[PBEsol] As (arsenic), substitutional Ge (GeAs) in a sheet, substituted fraction x = 1/32 (remark: doubtful): work function = 4.27 eV
[r2SCAN] trigonal CTaTi (P3m1), (11-20) surface, 6.1 Å thick: work function = 3.34 eV
[PBE] epsilon-FeSi (P213), (001) surface, 8.8 Å film (remark: doubtful): work function = 4.63 eV
[PW91] trigonal Pt3Se8V (P-3m1), 2D form, number of layers: 1: work function = 5.29 eV